Crystal	Space group	Case	Functional	Remark	Result
(010)-oriented Mg2La3Pt2AuIn surface	Amm2, no. 38	13.2 Å film	r²SCAN+SOC	-	DOS near EF (about ±0.2 eV) 0.764 states/eV per atom
Ca2AuGa	P4/mmm	-	HISS+SOC	-	DOS near EF (about ±0.2 eV) 0.411 states/eV per atom
(100)-oriented Mg2ScCu surface	I4/mmm, no. 139	4.5 Å film	HSE06	-	DOS near EF (about ±0.2 eV) 0.596 states/eV per atom
Cs2TcBr6	Fm-3m	-	PBEsol	doubtful: the average over energy may be far from the value at the Fermi level itself, and can even change the other way	DOS near EF (about ±0.2 eV) 1.389 states/eV per atom
(100)-oriented Ca6Mg5Al surface	Immm, no. 71	8.2 Å film	r²SCAN	-	DOS near EF (about ±0.2 eV) 0.796 states/eV per atom
Pt8Ge	I4/mmm, no. 139	-	HSE06	-	DOS near EF (about ±0.2 eV) 0.760 states/eV per atom
V2W	-	(10-10) film, about 11 Å thick ({211} on the underlying cubic axes), with Cr for the outermost V	r²SCAN	-	DOS near EF (about ±0.2 eV) 0.978 states/eV per atom
BaLaPd2Ga2	-	slab model of the (11-20) surface, about 9 Å thick	WC	-	DOS near EF (about ±0.2 eV) 0.717 states/eV per atom
VNi3	-	slab model of the (10-10) surface, about 8 Å thick, with Co for the outermost Ni	r²SCAN	doubtful	DOS near EF (about ±0.2 eV) 0.811 states/eV per atom; spin polarization near the Fermi level -32.88 %; largest on-site spin moment 1.939 Bohr magnetons
Ti2MoMn3	-	(110) film, about 8 Å thick	r²SCAN	doubtful	DOS near EF (about ±0.2 eV) 0.807 states/eV per atom; spin polarization near the Fermi level -31.87 %; largest on-site spin moment 3.111 Bohr magnetons
SrAuP	I-4m2, no. 119	-	LDA	-	DOS near EF (about ±0.2 eV) 0.208 states/eV per atom
(11-20)-oriented Nb2CN surface	P-6m2, no. 187	4.5 Å film	PBEsol	-	DOS near EF (about ±0.2 eV) 0.771 states/eV per atom
BaAu3Ge	-	slab model of the (100) surface, about 12 Å thick (on the ordered crystal's own axes), with Zn for the outermost Au	HSE06	-	DOS near EF (about ±0.2 eV) 0.298 states/eV per atom
RhPtPd2Ga2	Pmc21	(110) surface, 7.2 Å film	HSE06	-	DOS near EF (about ±0.2 eV) 0.384 states/eV per atom
Ta5Nb6Pd	Immm	(001) surface, 6.9 Å film	r²SCAN	-	DOS near EF (about ±0.2 eV) 1.397 states/eV per atom
(001)-oriented Pd8InGa2 surface	Immm, no. 71	12.1 Å film	r²SCAN+SOC	-	DOS near EF (about ±0.2 eV) 0.343 states/eV per atom
(11-20)-oriented NiAg2Al5 surface	R3m, no. 160	5.7 Å film	PBEsol	doubtful: the cells may differ in a second way, such as a distortion that only some of them made, so their differences needn't come from the stated change	DOS near EF (about ±0.2 eV) 0.527 states/eV per atom
(100)-oriented PbCdSnTe3 surface	Imm2, no. 44	6.6 Å film	HSE06	doubtful	DOS near EF (about ±0.2 eV) 0.221 states/eV per atom
(110)-oriented TiPtAu surface	I4mm, no. 107	4.7 Å film	r²SCAN	-	DOS near EF (about ±0.2 eV) 0.767 states/eV per atom
(100)-oriented V3Mo4 surface	I4/mmm, no. 139	4.6 Å film	BEEF-vdW	-	DOS near EF (about ±0.2 eV) 1.204 states/eV per atom
(100)-oriented TiRu4Ge3 surface	I4/mmm, no. 139	10.6 Å film	BEEF-vdW	doubtful	DOS near EF (about ±0.2 eV) 0.520 states/eV per atom
ScZrAl	I4mm, no. 107	-	r²SCAN	-	DOS near EF (about ±0.2 eV) 0.705 states/eV per atom; average band velocity magnitude at EF 3.619 10⁵ m/s
(100)-oriented SrCuPtGe2 surface	I-4m2, no. 119	12.9 Å film	optB86b-vdW	-	DOS near EF (about ±0.2 eV) 0.464 states/eV per atom
LuPo	Fm-3m, no. 225	-	r²SCAN+SOC	-	DOS near EF (about ±0.2 eV) 0.652 states/eV per atom; average band velocity magnitude at EF 6.930 10⁵ m/s
Y3AlSe2	Immm, no. 71	-	PBEsol	-	DOS near EF (about ±0.2 eV) 0.248 states/eV per atom; Hill-averaged shear modulus GH 42.09 GPa; VRH Young's modulus 105.8 GPa; isotropic Poisson ratio (VRH) 0.256; polycrystalline longitudinal sound velocity 4.971 km s⁻¹; aggregate shear-wave velocity VS 2.846 km s⁻¹
(010)-oriented Au2Ag7Ga2 surface	C2/m, no. 12	12.0 Å film	r²SCAN	-	DOS near EF (about ±0.2 eV) 0.324 states/eV per atom
TiNb2CN2	I4/mmm	-	PBEsol	-	DOS near EF (about ±0.2 eV) 0.384 states/eV per atom; Hill-averaged shear modulus GH 165.5 GPa; VRH Young's modulus 418.5 GPa; C11 541.1 GPa; C12 293.0 GPa; C13 124.5 GPa
Sc3CoZn2	P4/mmm	(110) surface, 4.5 Å film	r²SCAN	-	DOS near EF (about ±0.2 eV) 0.694 states/eV per atom; spin polarization near the Fermi level 31.85 %; largest on-site spin moment 1.239 Bohr magnetons
Mg4Pt2PdAg	R-3m	(11-20) surface, 11.2 Å film	HSE06	-	DOS near EF (about ±0.2 eV) 0.306 states/eV per atom
InGa4AsSb4	R3m	-	BEEF-vdW	-	DOS near EF (about ±0.2 eV) 0.044 states/eV per atom
CoTeBr	Pmmn, no. 59	nanosheet, 2 layers	LDA	-	DOS near EF (about ±0.2 eV) 0.585 states/eV per atom; largest on-site spin moment 0.000 Bohr magnetons
(110)-oriented Fe2CoNi4 surface	I4/mmm, no. 139	3.5 Å film	r²SCAN	-	DOS near EF (about ±0.2 eV) 1.030 states/eV per atom; spin polarization near the Fermi level -70.08 %; largest on-site spin moment 3.261 Bohr magnetons